First-principles data

| crystal | symmetry | system | theory | remark | result | observed |
|---|---|---|---|---|---|---|
| Hf2Ta3C5 | R-3m | (0001) plane strained biaxially by +2%, remaining dimensions unchanged | DFT-LDA | - | density of states within about 0.2 eV of the Fermi level 0.284 states/eV per atom | - |
| CdHgTe2 | P3m1 | ε = +1% along [11-20], all other strain components zero | DFT (PBE) | without LO-TO splitting | top optical phonon 131 cm⁻¹ | - |
| ZrTiS4 | R-3m | - | DFT (PBE) | - | density of states within about 0.2 eV of the Fermi level 0.427 states/eV per atom | - |
| SnSi7C4 | P3m1 | - | DFT (r2SCAN) | - | computed band gap 0.00 eV | - |
| cubic fluorite SnO2 | - | - | PBE+SOC | - | computed band gap 0.00 eV | SnO2 (phase not stated): band gap 3.5 eV (before swift heavy ion irradiation) |
| MgZnO2 | R3m | - | rigid-ion Morse (force field) | - | volume 11.9 Å³ per atom | - |
| Co3PtSi4 | R3 | - | GFN1-xTB (tight binding) | - | shear modulus (Hill average) 49.89 GPa; Young's modulus (Hill average) 134.4 GPa; elastic constant C11 222.0 GPa; elastic constant C12 124.0 GPa; elastic constant C13 110.6 GPa; elastic constant C33 186.7 GPa | - |
| CsCl-type ScAg | - | - | rev-vdW-DF2 | - | bulk modulus 86 GPa | - |